Computed values

orthorhombic CoRh5Ga6 (#71) by DFT-r2SCAN → N_3d(EF) of Co in states/(eV·Co atom) 0.40, N_4d(EF) of Rh in states/(eV·Rh atom) 0.45, N_4s(EF) of Ga in states/(eV·Ga atom) 0.051, N_4p(EF) of Ga in states/(eV·Ga atom) 0.15
tetragonal TlCuCoCl4 (#82) by r²SCAN+U+rVV10 → E_f -0.89 eV per atom
orthorhombic HfZr14Ta (#38) by DFT-r2SCAN → E_f 0.08 eV per atom
cubic Rh2FeGa (#225) by DFT-r2SCAN → plasma energy ħω_p 4.47 eV, RMS Fermi velocity 3.02 ×10⁵ m/s, product of resistivity and mean free path 14.3 ×10⁻¹⁶ Ω m², transport spin polarization 82 %
tetragonal TiPd4Al5 (#123) by DFT-r2SCAN → lightness in the CIE L*a*b* color space 80, redness (a*) -3, b* 21, C* (CIELAB color) 21
triclinic SrAlSi5O2N7 (#1) by DFT-r2SCAN → average volume per atom 12.2 Å3/atom
orthorhombic NaY(SeO3)2 (#33) by DFT-r2SCAN → 11 component of the elastic stiffness tensor in Voigt notation 61.0 GPa, 12 component of the elastic stiffness tensor in Voigt notation 32.8 GPa, 13 component of the elastic stiffness tensor in Voigt notation 29.3 GPa, 22 component of the elastic stiffness tensor in Voigt notation 49.7 GPa, 23 component of the elastic stiffness tensor in Voigt notation 14.6 GPa, 33 component of the elastic stiffness tensor in Voigt notation 104 GPa
orthorhombic LiAcZr2N4 (#63) by DFT-r2SCAN → splitting of the top two valence bands 0.03 eV